Within B1WC, Sc2Ga4AlInO12 (C2) (remark: doubtful: it includes the strain energy of another functional's geometry) is found to have an energy of mixing from ScGa2AlO6 and ScGa2InO6 in the C2/c structure of 16.48 meV/atom.